Simulation summary

[DFT (r2SCAN)] orthorhombic intermetallic BaPt5Ga2 (Immm): E_form = -0.71 eV/atom
[r2SCAN+rVV10] tetragonal gold gallium telluride AuGaTe2 (I-42d): E_form = -0.22 eV/atom
[DFT (r2SCAN)] tetragonal intermetallic Hf3Ru2Ag (P4/mmm): E_form = -0.53 eV/atom
[r2SCAN+rVV10] C20H20N4 (P-1): E_form = 0.01 eV/atom
[r2SCAN+rVV10] rhombohedral strontium gold phosphide Sr2AuP (R-3m): E_form = -1.00 eV/atom
[DFT (r2SCAN)] Sr2Pt3Cu (R-3m): E_form = -0.78 eV/atom
[DFT (r2SCAN)] hexagonal tin vanadium selenide SnVSe2 (P-6m2): E_form = -0.63 eV/atom
[DFT (r2SCAN)] monoclinic cesium rubidium ruthenium oxide CsRbRu2O8 (C2/m): E_form = -1.21 eV/atom
[DFT (r2SCAN)] trigonal potassium sodium rhodium hydride KNa2RhH6 (P-3m1): E_form = -0.38 eV/atom
[DFT (r2SCAN)] monoclinic intermetallic AgInSn (Cm): E_form = 0.05 eV/atom
[r2SCAN+rVV10] monoclinic barium gallium iodide Ba6GaI5 (C2/m): E_form = -1.45 eV/atom
[DFT (r2SCAN)] tetragonal Cu2ZrSb2O4Se2 (I4/mmm): E_form = -1.44 eV/atom
[DFT (r2SCAN)] AgAl(SeO4)2 (P-3): E_form = -1.15 eV/atom
[DFT (r2SCAN)] rhombohedral intermetallic Zr3CuZn8 (R3m): E_form = -0.23 eV/atom
[DFT (r2SCAN)] orthorhombic intermetallic Ca3Pd3Sn (Cmcm): E_form = -0.74 eV/atom
[DFT (r2SCAN)] BaSiTeO6 (P-31c): E_form = -2.29 eV/atom